DFT results

formula; case; functional; remark; energy of the most strongly bound state found (relative to the separated reactants) [eV]
5-fold site of α-AlF3(01-12); ligand transfer F* + SiCl3(CH3) → Cl* + SiFCl2(CH3), which hands Cl to a top Al atom (originally bonded to 5 F), 1.92 nm² cell; RPBE//r2SCAN+rVV10; not checked against measurements; -0.30